ordered Mg0.75Zn0.25Se (space group C2/m)
functional: DFT-PBEsol
mean distance d_avg of the 6 nearest atoms from the Se site: 2.705 Å

CuInSe2 (copper indium diselenide) (space group C2/m)
functional: DFT-PBE
mean distance d_avg of the 6 nearest atoms from the Se site: 2.763 Å